Calculated properties

| Compound | Space group | System | Method | Ag off-centering distance d_off [Å] |
|---|---|---|---|---|
| ZnInGaO4 | R3m | Ag on the Ga site, ordered model, neutral | DFT-r2SCAN | 0.02 |